Computed values

Q: What does PBEsol+DMFT give for NiAl3 [Pmmm]?
A: The max. long-lived d moment (PM state) is 0.036 μ_B, the largest unscreened (instantaneous) d-shell local moment is 0.979 μ_B and the ratio of the quasiparticle effective mass to the band mass is 1.097.

Task: estimate the HSE06+D3(BJ) result for La<sub>2</sub>YF<sub>3</sub>Br<sub>6</sub> [C2/m].
Answer: theoretical E<sub>g</sub> 4.65 eV

Task: estimate the r2SCAN meta-GGA result for MgIn<sub>2</sub>SnAs<sub>4</sub> [I-42m] ((001) biaxial strain, ε<sub>∥</sub> = +1.5%, ε<sub>⊥</sub> = 0).
Answer: theoretical minimum direct energy gap 0.411 eV

Task: estimate the r2SCAN meta-GGA result for Ge<sub>2</sub>BiAsTe<sub>5</sub> [Cm].
Answer: volumetric mass density 6.178 g cm⁻³, average distance from each atom to its closest neighbor 2.722 angstrom, length of lattice vector a 13.70 angstrom, b 6.047 angstrom, unit cell dimension c 9.712 angstrom and ∠(a, c) of the conventional cell 134.5 degrees

Q: What does DFT (PBEsol) give for NbAgRu [P6<sub>3</sub>/mmc] (using the NbCuAg cell parameters)?
A: The lowest Γ-point phonon frequency excluding acoustic modes (imaginary reported as negative) is -68.44 cm⁻¹.

Task: estimate the EAM (force field) result for Ag<sub>5</sub>Pt [Pmmm].
Answer: polycrystalline shear modulus in the Voigt-Reuss-Hill approximation 37.03 GPa, VRH Young's modulus 100.4 GPa, Poisson's ratio (Voigt–Reuss–Hill average) 0.356, v<sub>L</sub> (polycrystal) 3.643 km/s, transverse wave speed c<sub>T</sub> in a polycrystalline solid 1.724 km/s and θ<sub>D</sub> from elastic constants 227.7 K

Task: estimate the MACE-MPA-0 (machine-learned potential) result for SnMoS<sub>4</sub> [R3m] (remark: doubtful: it includes the strain energy of another functional's geometry).
Answer: formation energy -0.37 eV/atom

Q: What does HSE06 hybrid DFT give for Ti<sub>2</sub>W<sub>5</sub> [R-3m]?
A: The lowest Γ-point phonon frequency excluding acoustic modes (imaginary reported as negative) is 134.2 cm⁻¹.